DFT results

NiPtO₄ (P2/m, No. 10) by rev-vdW-DF2 → energy relative to the composition-weighted average of NiO₂ and PtO₂ in their P-3m1 forms 21.44 meV per atom